formula	case	theory	remark	result
a-InGaO (In:Ga = 1:1)	In atom (bonded to 6 O; 3.99 Å from the defect) at interstitial H (charge -1; as H on metal; nearest metals Ga at 1.6 Å, Ga at 2.5 Å, Ga at 2.5 Å, In at 2.9 Å and Ga at 3.2 Å)	r2SCAN meta-GGA	not checked against measurements; a learned potential made the glass; usually not the lowest form at this charge; without the cell's charged background, about 0.2 eV higher per unit of positive charge; with the core hole its sign may differ	initial-state In 1s binding-energy shift (relative to its element's mean in the defect-free film) -0.14 eV; initial-state In 1s binding-energy shift (relative to the same atom without the defect) -0.01 eV
β-Si<sub>3</sub>N<sub>4</sub>(0001) with 6.0 × 10¹⁴ OH/cm² and 6.0 × 10¹⁴ NH/cm²	etch step (*N)SiF3 + HF(g) + HF(g) → *NH + HF(g) + SiF4(g) (HF breaking the last Si-N back bond, with a second HF as the proton's relay; once the site has reacted with 2 HF), cell area 1.50 nm²	r²SCAN+rVV10	one edge is a state of the slab's back; the product has a lower form; the surface is metastable, as it has a lower form	highest occupied level of the slab (after the step, with any gaseous product gone, relative to vacuum) -6.17 eV; lowest unoccupied level of the slab (after the step, with any gaseous product gone, relative to vacuum) -1.53 eV
gaseous SnC3ClH7O in the saturated vapor over solid Sn2(OiPr)2Cl2	molecular crystal, space group P21/c, 2 formula units per primitive cell	rev-vdW-DF2	this method missed its lab check on differences between like compounds; melting and decomposition are ignored; this method overstates metal-organics' vapor pressures, on average over tenfold; the molecule's bonding changes as it leaves the crystal; this functional's sublimation energies depend on the pseudopotentials	mole fraction (at the temperature where the vapor pressure is 1 Torr) 0.0030
NH<sub>3</sub>-assisted hydrolysis of the Si–O bond in the SiO<sub>2</sub> cluster model SiF<sub>3</sub>-OSiH<sub>3</sub> in aqueous solution	associative pathway, 3 additional explicit waters, etchant concentration 1 mol/L	DLPNO-CCSD(T)/CBS//B3LYP-D4 plus ωB97M-V/SMD solvation	this method missed its lab check	Gibbs energy of the fourth intermediate relative to the separated reactants (adduct, 25 °C) 24.7 kJ/mol; Gibbs energy of the product complex relative to the separated reactants (25 °C) -18.4 kJ/mol
the Σ99 (557)[1-10] symmetric tilt grain boundary in diamond-cubic Si	-	DFT (PBEsol)	not checked against measurements; a lower structure may exist; may depend on the cell's size	work of separation 2.60 J/m²
polar orthorhombic (Pca21) ZrO2 with Sr on 6.25% of the cation sites and compensating vacancies on 3.12% of the O sites, with the dopants filling adjacent cation planes in turn, normal to the polar phase's b axis	stress-free, Zr30Sr2O62 cell, uniform polarization reversal with oxygen crossing the cation planes, through Pbcm	HSE06 on r²SCAN+rVV10 geometries	not checked against measurements	switching barrier 190.6 meV per formula unit
reaction Ni(CH2CCH2)* → Ni* + CH2CCH2* on Ni-terminated δ-Ni2Si(100) (axes b < a < c)	-	r²SCAN+rVV10//rev-vdW-DF2	this method puts whole depositions too far uphill	reaction energy (each species adsorbed separately) 0.27 eV
bare (100) surface of TiN	ordered monolayer of the thiol C12H10S (R-SH → RS* + ½ H2, R = biphenyl-4-yl), areal density 3.2 nm⁻², 2-molecule supercell	BEEF-vdW on rev-vdW-DF2 geometries	not checked against measurements	reaction energy per molecule (from the uncoated surface and the gas, negative if favourable) -1.52 eV; work function of the uncoated surface 3.15 eV